r2SCAN+rVV10 run on NbWSe₄ (space group P2/m) (remark: without LO-TO splitting) finished: highest zone-center phonon = 312 cm⁻¹
WC run on Hf2CN4 (space group P-3m1) finished: calculated band gap = 2.45 eV
EAM (force field) run on TiAgAl₅ (space group P4/mmm) finished: volume = 18.5 Å³ per atom
r2SCAN+D3(BJ) run on Cu2Al3 (space group P-3m1), +2.4% shear strain between [11-20] and [0001] finished: density of states within about 0.2 eV of the Fermi level = 0.216 states/eV per atom
DFT-r2SCAN run on Sr₂AgZn (space group Amm2) finished: volume = 31.6 Å³ per atom
DFT-r2SCAN run on Y₃Zn (space group P4/mmm) finished: volume = 28.2 Å³ per atom
DFT-PBEsol run on SrCd₄Se₂S₃ (space group Immm) finished: bulk modulus = 69 GPa
MACE-MPA-0+D3(BJ) (machine-learned potential) run on AlScGe₂O₇ (space group C2) finished: lowest optical phonon at the zone centre (negative if imaginary) = 43.68 cm⁻¹
DFT-r2SCAN run on Hf₂Si (space group I4/mcm), +1.2% biaxial strain in the (001) plane finished: density of states within about 0.2 eV of the Fermi level = 0.319 states/eV per atom, energy relative to the unstrained cell = 5.229 meV/atom, mean in-plane stress, positive in tension = 3.740 GPa
PET-MAD-S 1.6 (machine-learned potential) run on B1 MgO, +1.5% shear strain between [001] and [110] finished: energy relative to the unstrained cell = 1.035 meV/atom, shear stress = 2.370 GPa
N12 run on HfRuRhGa (space group F-43m), +4.5% biaxial strain in the (001) plane finished: density of states within about 0.2 eV of the Fermi level = 0.196 states/eV per atom, mean Fermi velocity = 3.775 10⁵ m/s, energy relative to the unstrained cell = 62.84 meV/atom, mean in-plane stress, positive in tension = 14.54 GPa
DFT-r2SCAN run on Sb3GaN2As2 (space group Cmm2) finished: density of states within about 0.2 eV of the Fermi level = 0.253 states/eV per atom